{"compound": "interstitial Cu at the (11-22) twin boundary in WC-type TaN", "system": "one solute atom per 0.84 nm²", "method": "PBEsol", "remark": "not checked against measurements", "lowest segregation energy relative to an interstitial site in bulk TaN (negative = favored) [eV]": -7.50}